Computed values

- Y3Pt12Ga (P4/mmm): r²SCAN+D3(BJ)-ATM density of states within about 0.4 eV of the Fermi level 0.600 states/eV per atom
- In6Al7 (R-3m), neutral Al vacancy (6-fold site), 26-atom cell, Al-rich: GGA-PBEsol (remark: doubtful) defect formation energy 0.59 eV
- NaSi6 (Cmcm): r²SCAN volume 19.0 Å³ per atom
- Zr2VAl3 (R-3m), neutral vanadium antisite on the aluminum site, 24-atom supercell, elemental reference states: GGA-PBEsol defect formation energy 0.74 eV
- Ga4NPAs2 (I-42m): mBEEF energy of formation -0.33 eV per atom
- Ru2Rh9Pt (P4/mmm), V_Rh× (site 1 of 4), supercell of 48 atoms: r²SCAN mean outward shift of the defect site's first shell of neighbours -0.018 Å, largest shift of a host atom 0.039 Å
- Ta2SnSe4 (Cm), neutral Se vacancy (3-fold site), 35-atom cell, from the pure elements: BEEF-vdW (remark: doubtful: it includes the strain energy of another functional's geometry) defect formation energy 2.09 eV
- Cu5In (P-62m), (10-10) surface, 7.9 Å film: r²SCAN+D3(BJ)-ATM density of states within about 0.2 eV of the Fermi level 0.350 states/eV per atom
- InGa3Se4Te2 (Cm), In_i×, 30-atom supercell, elemental reference states: LDA (remark: doubtful: it includes the strain energy of another functional's geometry) defect formation energy 0.92 eV
- La3PdZn (C2/m), (110) face, 10.4 Å thick film: HSE (remark: doubtful: it includes the strain energy of another functional's geometry) surface energy 0.91 J/m²
- CuBi3O6 (P2/m), (110) face, 6.3 Å thick film: r²SCAN+D4 ionization potential 5.31 eV
- Ba2BiTaO6 (R-3), neutral O interstitial, 40-atom cell, from the pure elements: MACE-MPA-0 (machine-learned potential) defect formation energy 0.68 eV
- Mg2YAu (Cmcm), (110) face, 12.1 Å thick film: BEEF-vdW density of states within about 0.2 eV of the Fermi level 0.701 states/eV per atom
- Nb4Co4Si3Ge (P-43m): revTPSS energy of formation -0.62 eV per atom
- CsVSSe2 (P-1), (010) face, 6.6 Å thick film: r²SCAN+rVV10 net moment 0.00 μB per atom
- Sc5Ge3 (Fmmm), neutral Sc vacancy (11-fold site), 32-atom cell, Ge-rich: r²SCAN defect formation energy 0.79 eV
- thulium manganite (TmMnO3) (Pnma): PBEsol+DMFT largest lasting moment of a d shell in the paramagnet 3.756 μB, largest instantaneous moment of a d shell 3.902 μB
- V2MoMn (Fm-3m), Ti_V, 6.25% Ti substitution: LDA density of states within about 0.4 eV of the Fermi level 0.650 states/eV per atom
- Nb3Rh (Pm-3n): r²SCAN+SOC density of states within about 0.4 eV of the Fermi level 0.818 states/eV per atom
- V4Rh4Co (I4/mmm), (001) face, 7.3 Å thick film: r²SCAN work function 4.48 eV
- RhPtGe (F-43m), (110) face, 10.1 Å thick film: r²SCAN density of states within about 0.2 eV of the Fermi level 0.445 states/eV per atom
- Co2PdAl3 (P4/mmm): r²SCAN+rVV10 energy of formation -0.63 eV per atom
- Ti2V2CN3 (R-3m), (11-20) surface, 5.9 Å film: HSE work function 3.62 eV
- InGa3AsBi3 (Pmm2): r²SCAN density of states within about 0.4 eV of the Fermi level 0.107 states/eV per atom